Relaxed structures from a DFT study of N2H4 adsorbed on fluorinated monoclinic ZrO2(-111), with 18.0 F per nm²

They can include metastable forms and reference structures, such as a clean host or a free molecule. Learned potentials proposed many of the starting structures, and made any amorphous part.

A slab (F48H4N2O48Zr36), relaxed in r2SCAN+rVV10 with the first 48 atoms held:
138
Lattice="11.9703 0 0 -4.9808 11.1149 0 0 0 28" pbc="T T F"
F 9.416 1.998 5.005
F 3.769 5.708 5.004
F -1.879 9.416 5
F 6.556 1.361 5.582
F 0.907 5.067 5.582
F 7.224 8.771 5.582
F 2.499 2.95 5.812
F 8.819 6.657 5.812
F 3.168 10.36 5.813
F -0.054 2.424 5.918
F 6.268 6.127 5.92
F 0.618 9.832 5.919
F 1.662 0.015 6.116
F 7.983 3.722 6.116
F 2.332 7.427 6.116
F 10.669 0.321 6.457
F 5.018 4.027 6.457
F -0.633 7.733 6.457
Zr 9.733 2.516 6.792
Zr 4.082 6.221 6.792
Zr -1.568 9.925 6.79
O 4.276 0.652 6.855
O -1.375 4.358 6.854
O 4.945 8.062 6.856
Zr 6.382 0.217 7.083
Zr 0.731 3.923 7.081
Zr 7.05 7.628 7.082
Zr 3.832 2.529 7.253
Zr -1.818 6.235 7.253
Zr 4.502 9.94 7.253
F 8.421 0.907 7.529
F 2.77 4.612 7.528
F -2.88 8.319 7.529
Zr 0.495 0.382 7.725
Zr 6.815 4.087 7.724
Zr 1.165 7.793 7.724
F 1.828 2.098 7.913
F 8.149 5.802 7.914
F 2.499 9.507 7.915
O 5.924 2.207 7.965
O 0.273 5.912 7.965
O 6.593 9.617 7.966
O -0.662 2.122 8.224
O 5.658 5.827 8.225
O 0.008 9.533 8.225
O 8.57 3.279 8.473
O 2.92 6.984 8.473
O -2.73 10.69 8.473
O 3.854 2.963 9.199
O -1.799 6.674 9.194
O 4.523 10.38 9.211
O 6.667 0.25 9.54
O 1.009 3.945 9.511
O 7.323 7.656 9.527
O 0.222 0.29 9.846
O 6.549 3.993 9.84
O 0.894 7.702 9.839
Zr 5.548 2.026 10.143
Zr -0.087 5.725 10.12
Zr 6.211 9.443 10.169
O 4.244 0.465 10.302
Zr -0.278 2.367 10.33
O -1.403 4.17 10.292
Zr 6.038 6.071 10.328
O 4.92 7.867 10.319
Zr 0.393 9.787 10.338
Zr 8.615 3.549 10.523
O 4.073 5.44 10.549
Zr 2.954 7.237 10.537
Zr -2.693 10.947 10.543
O 9.725 1.742 10.573
O -1.569 9.148 10.574
Zr -2.875 7.588 10.743
Zr 8.456 0.162 10.784
Zr 2.79 3.88 10.757
O 1.785 1.907 11.026
O 8.096 5.611 11.039
O 2.456 9.312 11.032
O 7.329 1.965 11.399
O 1.665 5.658 11.364
O -3.969 9.371 11.377
O 4.494 2.941 11.694
O -1.175 6.623 11.672
O 5.124 10.31 11.739
O -0.24 2.673 12.389
O 6.059 6.307 12.407
O 0.453 10.117 12.398
O 8.962 3.78 12.647
O 3.296 7.43 12.64
O 2.643 0.076 12.675
O 2.396 3.706 12.904
O -3.239 7.387 12.893
F 0.825 7.545 12.948
F 0.169 0.132 12.963
O 3.08 11.103 12.966
Zr 1.508 1.834 13.119
F 6.484 3.79 13.13
Zr 2.184 9.227 13.115
Zr 7.819 5.531 13.151
F -0.093 5.005 13.357
F 6.293 8.678 13.394
F 5.557 1.383 13.466
Zr 7.686 1.998 13.644
Zr -1.162 7.071 13.616
Zr 4.44 3.385 13.702
Zr 1.954 5.723 13.767
Zr -3.626 9.394 13.775
Zr 5.23 10.779 13.784
O 9.748 1.579 13.916
O -1.512 8.969 13.917
O 4.029 5.293 14.011
Zr -1.4 3.424 14.08
Zr 4.912 7.101 14.081
Zr -0.708 10.835 14.126
F 4.005 9.158 14.28
F 3.241 1.852 14.434
F -2.337 5.553 14.423
F 0.335 2.163 14.748
F 6.678 5.963 14.769
F 1.079 9.65 14.761
F 8.395 3.46 14.945
F 2.716 7.205 14.972
F -2.753 10.79 15.032
F 0.179 6.671 15.06
F 6.784 10.304 15.06
F 7.311 1.097 15.297
F 5.449 3.186 15.328
F 1.774 4.555 15.265
F -3.669 8.192 15.267
F 4.622 0.211 15.915
F -1.134 3.795 15.921
F 5.233 7.702 15.87
N 4.52 10.849 16.05
H 3.512 10.934 16.167
H 4.779 9.949 16.459
H 11.055 0.845 16.655
H 9.617 1.626 16.694
N 10.077 0.747 16.913

A slab (F48H4N2O48Zr36), relaxed in r2SCAN+rVV10 with the first 48 atoms held:
138
Lattice="11.9703 0 0 -4.9808 11.1149 0 0 0 28" pbc="T T F"
F 9.416 1.998 5.005
F 3.769 5.708 5.004
F -1.879 9.416 5
F 6.556 1.361 5.582
F 0.907 5.067 5.582
F 7.224 8.771 5.582
F 2.499 2.95 5.812
F 8.819 6.657 5.812
F 3.168 10.36 5.813
F -0.054 2.424 5.918
F 6.268 6.127 5.92
F 0.618 9.832 5.919
F 1.662 0.015 6.116
F 7.983 3.722 6.116
F 2.332 7.427 6.116
F 10.669 0.321 6.457
F 5.018 4.027 6.457
F -0.633 7.733 6.457
Zr 9.733 2.516 6.792
Zr 4.082 6.221 6.792
Zr -1.568 9.925 6.79
O 4.276 0.652 6.855
O -1.375 4.358 6.854
O 4.945 8.062 6.856
Zr 6.382 0.217 7.083
Zr 0.731 3.923 7.081
Zr 7.05 7.628 7.082
Zr 3.832 2.529 7.253
Zr -1.818 6.235 7.253
Zr 4.502 9.94 7.253
F 8.421 0.907 7.529
F 2.77 4.612 7.528
F -2.88 8.319 7.529
Zr 0.495 0.382 7.725
Zr 6.815 4.087 7.724
Zr 1.165 7.793 7.724
F 1.828 2.098 7.913
F 8.149 5.802 7.914
F 2.499 9.507 7.915
O 5.924 2.207 7.965
O 0.273 5.912 7.965
O 6.593 9.617 7.966
O -0.662 2.122 8.224
O 5.658 5.827 8.225
O 0.008 9.533 8.225
O 8.57 3.279 8.473
O 2.92 6.984 8.473
O -2.73 10.69 8.473
O 3.854 2.963 9.199
O -1.799 6.674 9.194
O 4.523 10.38 9.211
O 6.667 0.25 9.54
O 1.008 3.945 9.51
O 7.323 7.656 9.527
O 0.222 0.291 9.845
O 6.549 3.993 9.84
O 0.894 7.703 9.839
Zr 5.548 2.026 10.143
Zr -0.087 5.725 10.12
Zr 6.21 9.443 10.169
O 4.244 0.465 10.301
Zr -0.278 2.367 10.33
O -1.403 4.171 10.291
Zr 6.038 6.071 10.328
O 4.92 7.867 10.318
Zr 0.393 9.787 10.338
Zr 8.615 3.549 10.524
O 4.073 5.441 10.549
Zr 2.954 7.237 10.537
Zr -2.693 10.947 10.543
O 9.725 1.742 10.573
O -1.57 9.148 10.574
Zr -2.875 7.588 10.744
Zr 8.456 0.162 10.784
Zr 2.79 3.88 10.757
O 1.785 1.907 11.026
O 8.095 5.611 11.039
O 2.456 9.313 11.033
O 7.329 1.965 11.399
O 1.664 5.658 11.363
O -3.969 9.371 11.377
O 4.493 2.941 11.693
O -1.175 6.623 11.672
O 5.123 10.311 11.74
O -0.24 2.674 12.389
O 6.06 6.309 12.407
O 0.453 10.117 12.398
O 8.962 3.78 12.646
O 3.295 7.43 12.639
O 2.643 0.077 12.675
O 2.396 3.707 12.904
O -3.239 7.388 12.893
F 0.824 7.545 12.948
F 0.169 0.133 12.963
O 3.08 11.103 12.966
Zr 1.508 1.835 13.119
F 6.483 3.79 13.126
Zr 2.184 9.227 13.116
Zr 7.819 5.531 13.152
F -0.093 5.006 13.358
F 6.293 8.679 13.395
F 5.556 1.383 13.464
Zr 7.684 1.998 13.645
Zr -1.163 7.071 13.616
Zr 4.44 3.386 13.701
Zr 1.954 5.724 13.766
Zr -3.627 9.395 13.775
Zr 5.229 10.78 13.785
O 9.746 1.581 13.917
O -1.512 8.969 13.917
O 4.029 5.294 14.011
Zr -1.4 3.425 14.079
Zr 4.912 7.101 14.081
Zr -0.708 10.835 14.127
F 4.005 9.158 14.28
F 3.241 1.853 14.434
F -2.337 5.553 14.424
F 0.334 2.164 14.748
F 6.678 5.963 14.769
F 1.079 9.651 14.761
F 8.391 3.463 14.944
F 2.714 7.207 14.971
F -2.754 10.792 15.032
F 0.177 6.673 15.061
F 6.783 10.306 15.061
F 7.308 1.098 15.297
F 5.451 3.186 15.325
F 1.774 4.556 15.265
F -3.671 8.193 15.268
F 4.621 0.211 15.915
F -1.138 3.793 15.921
F 5.232 7.702 15.87
N 4.518 10.85 16.049
H 3.509 10.933 16.166
H 4.778 9.952 16.459
H 11.05 0.853 16.65
H 9.608 1.628 16.694
N 10.072 0.75 16.911

A slab (F48H4N2O48Zr36), relaxed in r2SCAN+rVV10 with the first 48 atoms held:
138
Lattice="11.9703 0 0 -4.9808 11.1149 0 0 0 28" pbc="T T F"
F 9.416 1.998 5.005
F 3.769 5.708 5.004
F -1.879 9.416 5
F 6.556 1.361 5.582
F 0.907 5.067 5.582
F 7.224 8.771 5.582
F 2.499 2.95 5.812
F 8.819 6.657 5.812
F 3.168 10.36 5.813
F -0.054 2.424 5.918
F 6.268 6.127 5.92
F 0.618 9.832 5.919
F 1.662 0.015 6.116
F 7.983 3.722 6.116
F 2.332 7.427 6.116
F 10.669 0.321 6.457
F 5.018 4.027 6.457
F -0.633 7.733 6.457
Zr 9.733 2.516 6.792
Zr 4.082 6.221 6.792
Zr -1.568 9.925 6.79
O 4.276 0.652 6.855
O -1.375 4.358 6.854
O 4.945 8.062 6.856
Zr 6.382 0.217 7.083
Zr 0.731 3.923 7.081
Zr 7.05 7.628 7.082
Zr 3.832 2.529 7.253
Zr -1.818 6.235 7.253
Zr 4.502 9.94 7.253
F 8.421 0.907 7.529
F 2.77 4.612 7.528
F -2.88 8.319 7.529
Zr 0.495 0.382 7.725
Zr 6.815 4.087 7.724
Zr 1.165 7.793 7.724
F 1.828 2.098 7.913
F 8.149 5.802 7.914
F 2.499 9.507 7.915
O 5.924 2.207 7.965
O 0.273 5.912 7.965
O 6.593 9.617 7.966
O -0.662 2.122 8.224
O 5.658 5.827 8.225
O 0.008 9.533 8.225
O 8.57 3.279 8.473
O 2.92 6.984 8.473
O -2.73 10.69 8.473
O 3.853 2.962 9.198
O -1.797 6.675 9.193
O 4.521 10.378 9.213
O 6.666 0.248 9.541
O 1.01 3.948 9.514
O 7.323 7.658 9.526
O 0.221 0.289 9.845
O 6.549 3.99 9.84
O 0.895 7.703 9.839
Zr 5.546 2.025 10.142
Zr -0.086 5.726 10.121
Zr 6.21 9.445 10.171
O 4.245 0.464 10.307
Zr -0.279 2.366 10.33
O -1.402 4.171 10.287
Zr 6.038 6.07 10.326
O 4.921 7.868 10.314
Zr 0.396 9.785 10.346
Zr 8.616 3.547 10.519
O 4.071 5.444 10.549
Zr 2.955 7.245 10.539
Zr -2.692 10.947 10.544
O 9.723 1.739 10.57
O -1.569 9.147 10.578
Zr -2.877 7.586 10.741
Zr 8.457 0.154 10.788
Zr 2.789 3.882 10.757
O 1.782 1.905 11.026
O 8.097 5.61 11.031
O 2.453 9.314 11.044
O 7.327 1.958 11.401
O 1.668 5.665 11.372
O -3.971 9.371 11.381
O 4.489 2.945 11.689
O -1.176 6.622 11.669
O 5.126 10.312 11.745
O -0.245 2.668 12.386
O 6.06 6.298 12.401
O 0.46 10.114 12.41
O 8.961 3.777 12.636
O 3.317 7.463 12.64
O 2.638 0.076 12.673
O 2.387 3.701 12.902
O -3.242 7.384 12.89
F 0.823 7.545 12.947
F 0.162 0.123 12.979
O 3.085 11.094 12.976
Zr 1.5 1.831 13.12
F 6.473 3.788 13.12
Zr 7.821 5.521 13.146
Zr 2.19 9.226 13.147
F -0.098 5.002 13.349
F 6.28 8.667 13.397
F 5.538 1.39 13.454
Zr 7.677 2.002 13.626
Zr -1.168 7.074 13.612
Zr 4.428 3.387 13.698
Zr 1.94 5.723 13.763
Zr -3.631 9.39 13.768
Zr 5.224 10.781 13.802
O 9.736 1.586 13.908
O -1.521 8.97 13.915
O 4.009 5.301 13.994
Zr -1.407 3.427 14.079
Zr 4.912 7.094 14.068
Zr -0.714 10.836 14.127
F 3.232 1.853 14.434
F -2.336 5.548 14.417
F 4.018 9.182 14.371
F 0.319 2.158 14.744
F 6.689 5.956 14.757
F 1.058 9.64 14.774
F 8.365 3.472 14.922
F 2.663 7.238 14.943
F -2.769 10.791 15.025
F 0.156 6.663 15.061
F 6.77 10.272 15.067
F 7.26 1.096 15.269
F 5.426 3.202 15.329
F 1.759 4.556 15.261
F 8.289 8.187 15.264
F 4.604 0.211 15.917
F -1.163 3.767 15.924
F 5.161 7.517 15.911
N 9.598 0.02 16.096
H 8.651 0.386 16.199
H 10.194 0.787 16.409
H 4.051 9.415 16.93
H 5.644 9.636 16.914
N 4.768 10.11 17.114
